Compound  System  Theory  Remark  Result
α-cristobalite SiO2(101) with 4.9 single silanols per nm²  C atom (in C4H9Cl2HfO; bonded to O and 3 C) of the adsorbed product of the step O-HfCl3* + tBuOH → O-HfCl2(OtBu)* + HCl (earlier: HfCl4 binds at O-H and loses Cl as HCl), coverage 0.61 per nm²  r2SCAN ΔSCF on r2SCAN+rVV10 geometries  not checked against measurements; the product may have lower forms  core-level C 1s binding-energy shift (relative to C bonded to O and 3 C in gaseous tBuOH) -0.16 eV; initial-state part of the C 1s shift (relative to C bonded to O and 3 C in gaseous tBuOH) 0.74 eV; final-state (screening) part of the C 1s shift (relative to C bonded to O and 3 C in gaseous tBuOH) -0.90 eV
amorphous Si3N4 with areal densities of 4.3 × 10¹⁴ NH2/cm² and 4.3 × 10¹⁴ NH/cm²  C atom (bonded to H, 2 C and Mg; one of 6 alike) of intact adsorbed MgCp2, adsorbed at an areal density of 0.86/nm²  HSE06 ΔSCF on r2SCAN+rVV10 geometries  not checked against measurements; one small patch, and a learned potential made the glass; the surface is metastable, as it has a lower form; partly dissociated, with a bond stretched by over 18%  chemical shift of the C 1s binding energy against C with H, 2 C and Mg neighbours in magnesocene vapour -2.37 eV
Ru(0001), with a quarter layer of O in hcp hollows (2×2)  C atom (bonded to 3 H and Si; one of 3 alike) of intact adsorbed SiMe3Cl, coverage 0.99 per nm²  RPBE ΔSCF on r2SCAN+rVV10 geometries  not checked against measurements; at best metastable, as a reacted form is lower; the hole is probably overscreened in this small cell  work-function-corrected C 1s BE shift (adsorbate-free surface Φ added) relative to C bonded to 3 H and Si in gas-phase TMSCl -0.60 eV
clean α-Al2O3(0001) slab  C atom (in C6H18N3Zr; bonded to 3 H and N; C-N 1.45 Å) of reacted ZrCp(NMe2)3 (split into C6H18N3Zr (on Al and O) and C5H5 (on Al)), adsorbed at an areal density of 0.73/nm²  r2SCAN ΔSCF on r2SCAN+rVV10 geometries  not checked against measurements; other products may be lower  C 1s binding energy shift with respect to C bound to 3 H and one N in gas-phase CpZr(NMe2)3 -0.77 eV; initial-state part of the C 1s shift (relative to C bonded to 3 H and N in gaseous ZrCp(NMe2)3) 0.04 eV; final-state (screening) part of the C 1s shift (relative to C bonded to 3 H and N in gaseous ZrCp(NMe2)3) -0.81 eV
bare (100) face of TiN  C atom (bonded to O, and to Ti of the surface) of intact adsorbed CO, adsorbed at an areal density of 0.86/nm²  RPBE ΔSCF on r2SCAN+rVV10 geometries  not checked against measurements  ΔBE(C 1s) vs. C bonded to O in CO(g) (adsorbate-free surface work function Φ added) -7.98 eV
hydroxylated monoclinic ZrO2(-111), with 4.5 bridging OH per nm²  C atom (bonded to H, N and C; one of 2 alike) of intact adsorbed pyridine, coverage 0.75 per nm²  HSE06 ΔSCF on r2SCAN+rVV10 geometries  not checked against measurements  core-level C 1s binding-energy shift (relative to C bonded to H, N and C in gaseous pyridine) -0.58 eV
Mo(110), with half a layer of O in threefold hollows (2×1)  C atom (bonded to 2 H, C and Al, and to Mo of the surface) of intact adsorbed AlEt3, coverage 0.89 per nm²  r2SCAN ΔSCF on r2SCAN+rVV10 geometries  not checked against measurements; at best metastable, as a reacted form is lower  core-level C 1s binding-energy shift (relative to C bonded to 2 H, C and Al in gaseous AlEt3, after adding the adsorbate-free surface's work function) -1.05 eV; initial-state part of the C 1s shift (relative to C bonded to 2 H, C and Al in gaseous AlEt3, after adding the adsorbate-free surface's work function) 1.84 eV; final-state (screening) part of the C 1s shift (relative to C bonded to 2 H, C and Al in gaseous AlEt3, after adding the adsorbate-free surface's work function) -2.89 eV
bare Co(0001)  C atom (in C6H6N; bonded to H and 2 C; one of 2 alike) of the adsorbed product of the step aniline → NHPh* + H* (aniline dissociates at a bond to H), coverage 1.19 per nm²  r2SCAN ΔSCF on r2SCAN+rVV10 geometries  not checked against measurements; the product may have lower forms  C 1s XPS chemical shift, vacuum-referenced by adding the adsorbate-free surface's work function, with respect to C bound to H and 2 C in gas-phase aniline (1.39 and 1.40 Å from its heavy neighbours) -0.18 eV; initial-state part of the C 1s shift (relative to C bonded to H and 2 C in gaseous aniline, 1.39 and 1.40 Å from its heavy neighbours, after adding the adsorbate-free surface's work function) 2.64 eV; final-state (screening) part of the C 1s shift (relative to C bonded to H and 2 C in gaseous aniline, 1.39 and 1.40 Å from its heavy neighbours, after adding the adsorbate-free surface's work function) -2.82 eV
hydroxylated m-HfO2(-111) with terminal and bridging OH coverages of 2.3 and 2.3 nm⁻²  C atom (in C3H9HfNO; bonded to 2 H, N and C) of the adsorbed product of the step (O)2Hf(NEtMe)2* + H2O → (O)2Hf(NEtMe)(OH)* + HNEtMe (earlier: Hf(NEtMe)4 binds at O-H and loses NEtMe as HNEtMe, then the grafted group loses NEtMe as HNEtMe to another O-H), adsorbed at an areal density of 0.76/nm²  HSE06 ΔSCF on r2SCAN+rVV10 geometries  not checked against measurements; the product may have lower forms  XPS chemical shift of C 1s vs. C bonded to 2 H, N and C in Hf(NEtMe)4(g) -0.04 eV
clean (100) surface of silicon with p(2×2) ordering of buckled dimers  C atom (in CH3; bonded to 3 H, and to Si of the surface) of reacted AlMe2Cl (split into CH3AlCl (on Si) and CH3 (on Si)), adsorbed at an areal density of 0.85/nm²  PBEsol ΔSCF on r2SCAN+rVV10 geometries  not checked against measurements; other products may be lower  C 1s BE shift from the vapor-phase Me2AlCl value for C with bonds to 3 H and Al -1.28 eV
Ir(111) slab with a p(2×2) array of O adatoms in threefold fcc positions (¼ monolayer)  C atom (in CH3; bonded to 3 H, and to O of the surface) of reacted AlHMe2 (split into CH3Al (on Ir and O), H (on Ir) and CH3 (on O)), adsorbed at an areal density of 0.98/nm²  PBEsol ΔSCF on r2SCAN+rVV10 geometries  not checked against measurements; other products may be lower  core-level C 1s binding-energy shift (relative to C bonded to 3 H and Al in gaseous AlHMe2, after adding the adsorbate-free surface's work function) 1.47 eV
pristine rhodium (111) substrate  C atom (bonded to 3 H and C; 3.4 Å above the adsorbate-free surface's top heavy atom; one of 3 alike) of intact adsorbed Si(OEt)4, adsorbed at an areal density of 1.01/nm²  r2SCAN ΔSCF on r2SCAN+rVV10 geometries  not checked against measurements; the hole is probably overscreened in this small cell  core-level C 1s binding-energy shift (relative to C bonded to 3 H and C in gaseous Si(OEt)4, after adding the adsorbate-free surface's work function) -0.12 eV; final-state (screening) part of the C 1s shift (relative to C bonded to 3 H and C in gaseous Si(OEt)4, after adding the adsorbate-free surface's work function) -1.99 eV